With DFT (PBEsol), we obtain for the (010) surface of orthorhombic Pd5PtGe3 (space group No. 38) (17.3 Å film) a vacuum work function of 4.77 eV.